First-principles data

Crystal  Space group  Functional  Formation energy [eV/atom]
Mn4Co5Ga  P4/mmm  r2SCAN  -0.14
NaBaSnSbO6  F-43m  HSE06  -1.88
Ti2Nb2Pt5  I4mm  r2SCAN  -0.81
Ti2VCN2  I4/mmm  r2SCAN  -1.47
Hf2GeSiO8  P-1  r2SCAN  -3.10
OsP4  P-1  r2SCAN+rVV10  -0.25
CdBeSiS4  I-4  r2SCAN+rVV10  -0.89
NaSc2Nb4Co  P4/nmm  r2SCAN  -0.01